First-principles data

At the r²SCAN level, La₂ZnO₄ (#64) (remark: without LO-TO splitting) shows a top zone-centre optical mode of 672 1/cm.

Experimentally, Cu2MnSn (Fm-3m) has a saturation moment per atom of 1.03 μB (Heusler, 0 K). At the r²SCAN level, full-Heusler Cu₂MnSn shows a net magnetic moment μ of 1.0 μ_B/atom.

At the r²SCAN level, AlGeVO6 (C2) shows a ρ of 2.53 g/cm^3 and an energy of cohesion of 5.68 eV atom⁻¹.

At the r²SCAN level, Mg₃NiPt₂Sn₃ (#156) shows a ρ of 8.07 g/cm^3, an energy relative to competing phases of 12 meV/atom, an energy of cohesion of 4.00 eV atom⁻¹ and a Fermi-level density of states of 0.44 per eV per atom.